Calculated properties

With r2SCAN+rVV10, we obtain for the reaction C5H13O2Si* + H2O → C5H14O3Si + H* at a full inhibitor layer of trimethoxy(propyl)silane (bound by Si(nPr)(OMe)3 → SiC5H13O2* + CH3O*; 1.7 per nm²) on clean TiN(100) surface (1.78 nm² periodic slab model) (remark: this method missed its lab check on layers' densities and losses; its electronic state is in doubt; other bonds change too) an energy of the adsorbed products relative to the separated reactants of -0.02 eV and a by-product desorption energy of 1.36 eV.
With transition-state theory on optB88-vdW//r2SCAN+rVV10, we obtain for the reaction Ru(dmbd)(CO)3 → Ru(dmbd)(CO)2* + CO (Ru(dmbd)(CO)3 = tricarbonyl(2,3-dimethylbutadiene)ruthenium) on a-HfO2 (F coverage: 6.7 nm⁻²) (1.19 nm² supercell, gas pressure 10 Pa) (remark: r2SCAN+rVV10 missed its lab check on sticking probabilities; one patch of a glass that a learned potential made; the slab has a lower form) an Arrhenius parameter E_a for the rate constant from the adsorbed state at 250 °C of 1.23 eV, a log10 of the forward rate constant from the adsorbed state (s⁻¹) at 250 °C of 1.4, a log10(k_rev/s⁻¹) at 250 °C of 10.1 and a log10 of the probability of reaction per gas-surface collision at 250 °C of -6.9.
Calculations on Mo(CO)6 adsorbed on a full inhibitor layer of (dimethylamino)dimethyl(octyl)silane (bound by SiMe2(nOct)(NMe2) + H* → SiC10H23* + C2H7N; 2.8 per nm²) on a-SiO2 slab with 4.1 surface OH per nm² (1.45 nm² supercell, gas pressure 10 Pa) with transition-state theory on HSE06-D3(BJ)//r2SCAN+rVV10 (remark: not checked against measurements; one patch of a glass that a learned potential made; the slab has a lower form; with estimated vibrations) yield a common logarithm of the fraction of sites occupied by the intact molecule at equilibrium at 250 °C, disregarding reactions of -5.8.